PhSH adsorbed on β-Si3N4(0001) with 6.0 NH2 and 6.0 NH per nm², coverage 0.67 per nm², intact
functional: r2SCAN+rVV10
remark: not checked against measurements
adsorption energy (negative if bound): -0.56 eV